Simulation summary

At the MACE-MPA-0 (machine-learned potential) level, PtIn2GeO6 (R3) (+3.6% uniaxial strain along [0001], other dimensions held) shows a uniaxial stress (+ tensile, − compressive) of 7.879 GPa.